Task: estimate the rev-vdW-DF2 result for a single Mg adatom on bare GaAs(110) (unreacted with the surface) (remark: the same calculation in r2SCAN+rVV10 missed its lab check).
Answer: −E_ads, relative to the free atom (positive for stable adsorption) 1.29 eV